Computed values

the reactant complex of the gas-phase protolysis MoBr4 + CH3CH(CH3)OH → Mo(CH3CH(CH3)O)Br3 + HBr, triplet / ωB97X-D3(BJ) / d(Mo–Br) for the bond broken by the reaction: 2.40 Å / Mo-Br MBO (bond broken on reaction): 1.05 / d(H–O) for the bond broken by the reaction: 0.97 Å / H-O MBO (bond broken on reaction): 0.94 / molybdenum–oxygen distance for the bond that the reaction forms: 2.23 Å / Mayer bond index of the Mo-O bond that the reaction creates: 0.25